Relaxed structures from a DFT study of the gas-phase oxidative addition MoBr4 + CH3OH → MoH(CH3O)Br4

They can include metastable forms and fragments. Learned potentials proposed many of the starting structures.

A free molecule (4 Br, 1 C, 4 H, 1 Mo and 1 O atoms, singlet), relaxed in ωB97X-D3(BJ):
11
pbc="F F F"
Mo -0.711 -0.798 -0.248
Br -0.964 -0.8 2.228
Br -3.094 -0.891 -0.276
Br -0.098 -2.637 -1.742
Br -0.901 0.434 -2.416
C 1.222 1.446 0.422
H 2.32 1.411 0.413
H 0.845 1.667 1.433
H 0.85 2.182 -0.308
O 0.743 0.17 0.037
H -0.212 -2.185 0.458
